crystal, symmetry, system, method, remark, surface energy γ [J m⁻²]
tetragonal CaFe2P2 (101), "I4/mmm, #139", d_slab = 10.7 Å, GGA-PBE, doubtful, 1.7